Simulation summary

[HSE06] Hf2ZrS4Se2, Nb substituting for Zr in a sheet, 1 in 4 (remark: doubtful: it includes the strain energy of another functional's geometry): substitutional energy = 2.32 eV
[PET-OMat-S+D3(BJ) (machine-learned potential)] MgAg₂TiS₄ in No. 82: bulk elastic modulus = 63 GPa
[r²SCAN] Cs₂SrZn₂S₄(010) surface in No. 12, 8.1 Å thick film: surface formation energy = 0.52 J/m^2
[PBEsol] MnCo₂Al, slab cut parallel to the (110) plane, thickness ≈ 10 Å, Si substituted for the outermost Al: mean nearest-neighbour (NN) spacing = 2.382 Å, out-of-plane distance between the outermost atoms = 8.041 Å, substituent–host NN distance in the slab = 2.359 Å
[N12] Pb₃Sn₂S₄Se in No. 5, Bi_Pb (site 3 of 3), site fraction 1/15 (remark: doubtful: it includes the strain energy of another functional's geometry): substitutional energy = 0.66 eV
[r2SCAN+D3(BJ)] NbTeBr₃ in No. 13, neutral V_Te, cell size N_atoms = 40: computed largest eigenvalue gap in the neighborhood of the Fermi level = 0.818 eV, computed HOMO-LUMO gap = 0.818 eV
[LDA] ScAgPtO₄ in No. 74, neutral V_O (next to 1 Ag, 1 Pt and 2 Sc), 28-atom supercell, referenced to the pure elements (remark: doubtful: it includes the strain energy of another functional's geometry): energy of formation = 3.26 eV
[PET-OMat-S (machine-learned potential)] ScMn₆Ge₆ in No. 191, Sb_Ge (site 3 of 3), site fraction 1/18: substitutional energy = 0.30 eV